Q: What does r2SCAN+rVV10 shifted to the HSE06 gap give for RbKNa₂I₄ (P2/m, monoclinic)?
A: The threshold energy for direct absorption of 1 per micrometer is 4.80 eV, the calculated absorption onset energy minus bandgap is 0.02 eV, the threshold energy for direct absorption of 10 per micrometer is 5.65 eV, the coefficient of direct absorption for 589 nm light is 0.00 per μm and the theoretical maximum power conversion efficiency of a 0.5 μm thick solar cell from direct absorption is 0.0 %.

Q: What does r²SCAN give for Tb₃Ga₅ (Pnma, orthorhombic)?
A: The product of resistivity and electron mean free path along the least favourable axis is 40.7 ×10⁻¹⁶ Ω m².

Task: estimate the r²SCAN result for Ga₆Al (P4/mmm, tetragonal) (remark: metallic, and in good metals electrons carry most of the heat).
Answer: ratio of bulk to shear moduli (K/G) 10.3, longitudinal wave speed cL 3.42 km s⁻¹, transverse sound velocity 1.00 km s⁻¹, mean sound speed 1.14 km s⁻¹, θ_Debye 130 K and minimum lattice thermal conductivity 0.44 W/(m·K)

Task: estimate the r2SCAN+rVV10 result for SrCaZnSbAs (Cmc21).
Answer: electron effective mass m* 0.33 mₑ

Task: estimate the r²SCAN result for Sr₃GaSn₂ (Pnma, orthorhombic).
Answer: Ga-site Vzz 1.27 ×10²¹ V/m², EFG asymmetry (Ga) 0.42, Ga NQCC (absolute value) 5.26 MHz and highest Ga NQR frequency 2.71 MHz

Task: estimate the r²SCAN result for CaIrPt (Imma, orthorhombic).
Answer: stiffness matrix element C44 99.8 GPa, stiffness matrix element C55 96.2 GPa and stiffness matrix element C66 64.0 GPa

Task: estimate the r2SCAN+rVV10 result for (H3O)NO3 (Pna21).
Answer: calculated minimum direct energy gap 4.42 eV

Task: estimate the r2SCAN+rVV10 result for RbBrCl₂ (R3̄m, rhombohedral).
Answer: compression modulus 17 GPa

Task: estimate the r²SCAN result for Zr2Cu (I4/mmm).
Answer: volume-normalised absorption cross-section of a small spherical particle in water over 400–700 nm 14 μm²/μm³ and volume-normalised absorption cross-section of a small spherical particle in water over 700–1350 nm 4.5 μm²/μm³

Q: What does r²SCAN give for LiNb2O5 (Cmcm)?
A: The modulus of rigidity is 50.1 GPa, the elastic modulus is 134 GPa, the lateral contraction ratio ν is 0.33, the mass per unit volume is 4.52 g/cc, the B is 128 GPa and the universal anisotropy is 0.50.

Task: estimate the r2SCAN+rVV10 result for C₄H₈Br₂CuN₂O₄ (C2/c, monoclinic).
Answer: hydrostatic pressure coefficient of the energy gap -14.1 meV/GPa, calculated volume deformation potential of the band gap aV 0.31 eV, calculated dE_g^dir/d ln V 0.30 eV, slope of ln(magnetic moment) vs. ln(volume) 0.10 and B 21.9 GPa

Q: What does r²SCAN give for ZrPd2Pt (P4/mmm)?
A: The stiffness matrix element C11 is 304 GPa, the stiffness matrix element C12 is 172 GPa, the stiffness matrix element C13 is 148 GPa, the stiffness matrix element C33 is 300 GPa, the stiffness matrix element C44 is 105 GPa and the stiffness matrix element C66 is 121 GPa.

Task: estimate the r2SCAN+U shifted to the HSE06 gap result for RbKMnO₄ (Pnma, orthorhombic).
Answer: long-wavelength refractive index 1.86, high-frequency dielectric constant ε∞ 3.47, index of refraction at 589 nm 2.02, long-wavelength Δn 0.040, optical birefringence at 589 nm 0.057 and threshold energy for direct absorption of 1 per micrometer 1.98 eV

Task: estimate the r²SCAN result for KSc(CO₃)₂ (R3̄, rhombohedral).
Answer: formation energy relative to the convex hull 0.0 meV/atom, energy of cohesion 5.98 eV/atom and mass per unit volume 2.65 g/cc

Task: estimate the HSE06 result for Cs₄NaCuO₂Se (P4/mmm, tetragonal).
Answer: calculated minimum direct energy gap 2.26 eV and calculated band gap including spin-orbit coupling 2.23 eV

Task: estimate the r2SCAN+rVV10 result for K₂AuBr₂Cl₂ (Fmmm, orthorhombic).
Answer: Au spin moment magnitude (with SOC) 0.36 μB